rhombohedral B2NP (space group R3m) ((11-20) in-plane biaxial strain of -0.8%) was studied in LDA (remark: doubtful: the gap is so narrow that the bands may be crossed or inverted), where its calculated band gap equals 0.14 eV. Experimentally, O5Ta2 (phase not stated) has a band gap of 4.1 eV (approximate value). B-O5Ta2 was studied in GGA-PBEsol, where its calculated band gap equals 3.09 eV. CuGe2TiO5 (space group P3m1) (on the lattice of CuGe2SnO5) was studied in GGA-PBE, where its calculated band gap equals 0.00 eV. Within PW91, trigonal CGePbSi (space group P3m1) (biaxially strained by -3.6% in the (0001) plane, cell otherwise fixed) is found to have a calculated band gap of 0.00 eV.